First-principles data

We ran r2SCAN+SOC on Nb₂Ta in I4/mmm, No. 139 and found that its ΔEf is 0.00 eV/atom.
We ran MS1 on a neutral Cu-on-Zr antisite defect (Cu_Zr) (next to 3 C) in CuZr₄C₂ in Cmcm, No. 63 (28 atoms per supercell) and found that its electronic DOS in a window of about ±0.4 eV centered on the Fermi energy is 0.619 states/eV per atom.
When AlGaInCoIr₂Ti₃ in Pm, No. 6 is calculated with LDA, the net spin moment is 0.02 μ_B/atom.
When Ge5Se2Te3 in Cm is calculated with r2SCAN, the unit cell dimension a is 7.674 angstrom, the unit-cell edge length b is 4.092 angstrom and the cell length c is 16.79 angstrom.
We ran PBEsol on the Sn₂NiCu₂Au (100) surface in C2/m, No. 12 (6.5 Å thick layer) and found that its E_vac − EF is 4.48 eV.
We ran PET-MAD-S 1.6 (machine-learned potential) on Rb₄CsF₅ in C2/m, No. 12 and found that its Hill shear modulus is 11.85 GPa, its Young's modulus E in the Hill approximation is 31.27 GPa, its VRH Poisson's ratio is 0.319, its longitudinal wave velocity of the polycrystalline aggregate is 3.309 km s⁻¹, its transverse wave speed cT in a polycrystalline solid is 1.705 km s⁻¹ and its θD from the mean sound velocity is 199.3 K.
When a neutral missing Pd atom (v_Pd) (site 1 of 3) in Pd₄MgCa₂Sb₃ in P4̄m2, No. 115 (30 atoms per supercell) is calculated with HSE06, the electronic DOS in a window of about ±0.4 eV centered on the Fermi energy is 0.367 states/eV per atom.
When substitutional Re on the Hf site (Re_Hf) in hexagonal HfB₂ (1 of 8 replaced) is calculated with TM, the electronic DOS in a window of about ±0.4 eV centered on the Fermi energy is 0.185 states/eV per atom.
When K₃H₂F in Immm, No. 71 is calculated with SCAN+rVV10 (remark: doubtful: it includes the strain energy of another functional's geometry), the ΔEf is -1.19 eV/atom.
We ran r2SCAN on the Pt₂FeV (001) surface in Pmmn, No. 59 (9.4 Å thick layer) (remark: doubtful) and found that its net spin moment is 0.36 μ_B/atom.
We ran AM05 on substitutional Hg on the In site (Hg_In) (site 3 of 5) in In₅N₃P₂ in Cm, No. 8 (1 of 15 replaced) (remark: doubtful: it includes the strain energy of another functional's geometry) and found that its energy of substitution is 0.79 eV.
When AlInSc in P6̄m2, No. 187 is calculated with revTPSS, the electronic DOS in a window of about ±0.4 eV centered on the Fermi energy is 0.438 states/eV per atom.
We ran r2SCAN on the GaScY (100) surface in P4/nmm, No. 129 (8.5 Å thick layer) and found that its surface energy per unit area is 1.23 J/m2.
We ran PBEsol on the ScY₄Se₄ (110) surface in I4/m, No. 87 (6.2 Å thick layer) and found that its E_vac − EF is 3.17 eV.
When AgPt₆W in P4/mmm, No. 123 is calculated with optB88-vdW, the electronic DOS in a window of about ±0.4 eV centered on the Fermi energy is 0.727 states/eV per atom.
When the Ag₂BaBSe₄ (100) surface in I4̄2m, No. 121 (6.8 Å thick layer) is calculated with PBEsol, the electronic DOS in a window of about ±0.2 eV centered on the Fermi energy is 0.452 states/eV per atom.